Simulation summary

Task: estimate the optB88-vdW//rev-vdW-DF2 result for the reaction Rh(CH2CHCHCH2)(Cp)* → Rh(CH2CHCCH2)(Cp)* + H* on Rh(211) (remark: the same calculation in rev-vdW-DF2 missed its lab check).
Answer: energy barrier for the surface reaction from the adsorbed initial state 1.13 eV and ETS − E(gas-phase reactant) -2.66 eV

Task: estimate the LAK on r2SCAN geometries result for an O atom (bonded to 3 Ga; 3.74 Å from the defect) at interstitial H (charge -1; as a hydroxyl; nearest metals Ga at 2.4 Å, Ga at 2.6 Å, Ga at 2.6 Å, Ga at 2.8 Å and Zn at 2.8 Å) in amorphous Ga-Zn oxide (Ga:Zn = 5:1) (remark: such values missed their lab check; a learned potential made the glass; it may ionize in a larger cell; metals trap two of the electrons, and in HSE06 such forms are almost never as stable as charge +1; includes a lasting rearrangement of the glass).
Answer: ¹⁷O NMR quadrupolar coupling parameter C_Q 5.86 MHz

Task: estimate the LAK on r2SCAN geometries result for an In atom (bonded to 6 O at 2.13 to 2.39 Å) in amorphous indium gallium zinc oxide with an atomic ratio of In:Ga:Zn = 2:1:1 (sample 2, generated by quenching, no defect introduced) (remark: such values missed their lab check, which had only other elements; a learned potential made the glass).
Answer: ¹¹⁵In NMR quadrupolar coupling parameter C_Q 142 MHz

Task: estimate the B2GP-PLYP-D3(BJ)//ωB97X-D3(BJ) result for the gas-phase dissociation Mg(OH)(OEt) → Mg(OEt) + OH (remark: not checked against measurements).
Answer: bond dissociation energy at 0 K 4.59 eV

Task: estimate the LDA result for wurtzite GaN with Zn on 16.7% of the cation sites and Zr on 16.7% of the cation sites ((0001) film at 0% biaxial strain, one quasi-random Ga32Zn8Zr8N48 cell) (remark: the same calculation in r2SCAN+rVV10 missed its lab check).
Answer: optical dielectric constant normal to the c-axis 6.58 and ε∞,∥ 6.76

Task: estimate the optB88-vdW//rev-vdW-DF2 result for CN-covered Si-terminated MnP-type RhSi(011) (cell setting b < a < c) (periodic surface cell of 1.58 square nanometres) (remark: not checked against measurements; the surface itself rearranges; at best metastable in rev-vdW-DF2; may be far too high, as forms that rebuild the surface were set aside).
Answer: mean formation energy per adsorbate at 12.6 per nm², referenced to CH₄(g), NH₃(g) and H₂(g) 3.14 eV

Q: What does HSE06 give for Ru at an interstitial site in α-germanium monoselenide in Pnma (remark: a lower state may be missing; less sure for a partly filled d or f shell; this method missed its lab check)?
A: The ε(+2/0) − Ev is 0.62 eV and the Ec − ε(+2/0) is 0.75 eV.

Q: What does r2SCAN with spin–orbit coupling give for Pt₃Tl₂ in P6₃/mmc (r²SCAN geometry)?
A: The vF (Fermi-surface average) is 4.28 ×10⁵ m/s.

Task: estimate the ωB97M-V//ωB97X-D3(BJ) result for the gas-phase reaction WCl5 + C6H5OH → W(OC6H5)Cl4 + HCl (second reactant: a molecular model of a phenolic hydroxyl; surface modeled: an oxidised carbon mask, or a resist) (remark: not checked against measurements; strong spin-orbit coupling is left out).
Answer: enthalpy of the doublet transition state relative to the separated reactants at 298 K 2.4 kJ mol⁻¹

Task: estimate the r2SCAN on PBEsol geometries result for randomly placed interstitial N atoms in NiSi in Pnma (6.2 per 100 lattice sites) (remark: a cell changed shape, which a film might not allow).
Answer: approximate relative contribution of nickel to the PDOS at EF 81 %, approximate relative contribution of silicon to the PDOS at EF 16 % and approximate relative contribution of nitrogen to the PDOS at EF 3 %

Q: What does ωB97M-V//ωB97X-D3(BJ) give for GeH₂(SiH₃)⁻ formation by electron attachment to gas-phase GeH₃(SiH₃) with loss of a neutral hydrogen atom (remark: not checked against measurements)?
A: The thermochemical threshold at 0 K is 1.44 eV.

Task: estimate the rev-vdW-DF2 result for MoOCl* → MoO* + Cl* on the Mo/N-terminated β-Mo₂N(001) surface (remark: the saddle has no imaginary mode on a rigid slab).
Answer: molybdenum-chlorine distance in the activated complex (bond being broken) 4.58 Å, net QTAIM charge on the adsorbate in the transition state -1.02 e and ZPVE correction to the forward barrier height -0.03 eV

Q: What does B2GP-PLYP-D3(BJ)//ωB97X-D3(BJ) give for the gas-phase dissociative ionization e⁻ + Zn(SMe)2 → Zn(SMe) + SMe⁺ + 2 e⁻ (remark: not checked against measurements)?
A: The thermochemical threshold at 0 K is 12.38 eV.

Q: What does r²SCAN give for N at the Σ13 (314̄0) symmetric tilt grain boundary about [0001] in hcp Ru (one segregated atom for every 0.83 nm² of boundary) (remark: only its sign was checked against measurements; the host has moments that may be an artifact)?
A: The Rice-Wang change in work of separation per solute atom, solute left in its as-cleaved position (negative if embrittling) is -1.01 eV and the change in work of separation per area, solute retained at the site exposed by cleavage is -0.19 J m-2.

Q: What does r²SCAN give for Te on Si's site in diamond cubic Si in Fd-3m (remark: may be far off, from a poor partition)?
A: The tellurium Bader net charge at a total defect charge of +2 is -0.64 e, the tellurium Bader net charge at a total defect charge of +1 is -0.55 e and the tellurium Bader net charge at a total defect charge of 0 is -0.50 e.

Q: What does r2SCAN+rVV10 give for antipolar orthorhombic (Pbca) HfO2 (clamped to the polar phase's (101) plane at -2% biaxial strain, in its own lowest orientation)?
A: The mean atomic charge of Hf from Bader analysis is 2.73 e and the mean atomic charge of O from Bader analysis is -1.36 e.

Q: What does ωB97X-D3(BJ) give for gaseous Zn(SH)⁻ (singlet, anion of: (sulfanyl)zinc)?
A: The harmonic normal-mode frequency no. 1 of 3 counted from the lowest is 213 cm-1, the harmonic normal-mode frequency no. 2 of 3 counted from the lowest is 377 cm-1 and the harmonic normal-mode frequency no. 3 of 3 counted from the lowest is 2725 cm-1.

Task: estimate the binary-encounter-Bethe (BEB) theory on Hartree-Fock orbitals with an ωB97M-V threshold result for gaseous GeMe2(SiH3) (name: dimethyl(silyl)germanium) (remark: not checked against measurements).
Answer: peak electron-impact total ionization cross section (TICS) 14.2 Å² and electron energy at the peak of the ionisation cross section 62 eV

Task: estimate the r²SCAN result for a pair made of a vacancy on the N sublattice and a Mg substitutional on Si in β-silicon nitride (q = -1, point group Cs).
Answer: ⟨d(Mg–N)⟩ over 3 N neighbors of the defect Mg 1.945 Å and net μ_spin 0 μB

Q: What does r2SCAN+rVV10 give for WCl₆ on unpassivated C54-TiSi₂(001) (associative (non-dissociative) adsorption at 0.64 nm⁻²) (remark: the thin slab distorts; the surface is metastable, as it has a lower form; at best metastable, as a reacted form is lower in r2SCAN+rVV10)?
A: The net atoms-in-molecules (Bader) charge on the adsorbate is -1.49 e, the adsorption-induced work function change is 1.47 eV and the magnitude of the net Hirshfeld spin moment on the adsorbate is 2.04 μB.

Q: What does ωB97M-V//PBE0-D3(BJ) give for the gas-phase reaction CH3NHCN → CH3NCN + H (remark: not checked against measurements)?
A: The ΔrH(298 K) is 380.7 kJ mol⁻¹.

Q: What does r2SCAN+rVV10//rev-vdW-DF2 give for the reaction HN(CH3)2* → N(CH3)2* + H* on N/Ti-terminated TiN(100) (remark: the same calculation in rev-vdW-DF2 missed its lab check)?
A: The energy barrier for the surface reaction from the adsorbed initial state is 1.12 eV and the ETS − E(gas-phase reactant) is -0.03 eV.

Q: What does ωB97M-V//PBE0-D3(BJ) give for gaseous Pb(NEtMe)2?
A: The ground-state 2S+1 is 1.

Task: estimate the rev-vdW-DF2 result for atomic F on the W(110) surface (the most weakly bound atom of an adsorbed layer of 5.3 F atoms/nm² (3 per cell), with the others left on the surface, most stable site).
Answer: wavenumber ν̃ of the lowest of three localised fluorine vibrations in a static lattice 112 cm-1, wavenumber ν̃ of the second highest of three localised fluorine vibrations in a static lattice 212 cm-1 and vibrational wavenumber of F in the frozen host (highest of its three modes) 408 cm-1